α-cristobalite SiO2(101) with 4.9 F per nm², etch step (*O)SiF3 + COF2(g) → *OCOF + SiF4(g) (COF2 breaking the last Si-O back bond; once the site has reacted with 2 HF), 1.63 nm² cell by rev-vdW-DF2//r²SCAN+rVV10 (remark: not checked against measurements; a better way to the gas may need less) → energy required to desorb the volatile reaction product 0.22 eV
dimer-reconstructed Si(100)-(2×1) surface with each dimer atom capped by one Cl, etch step (*Si)GeCl3 + *Si-Cl → *Si-*Si + GeCl4(g), where the two that stay were already bonded before the step (GeCl4 leaving, with a neighbour's Cl; once the site has reacted with 2 Cl2; Ge in place of the reacting Si atom), 1.18 nm² supercell by RPBE//r²SCAN+rVV10 (remark: r2SCAN+rVV10 missed its lab check on desorption; a better way to the gas may need less; includes the strain of a crowded layer) → energy of the desorbed gaseous product relative to its adsorbed state -0.23 eV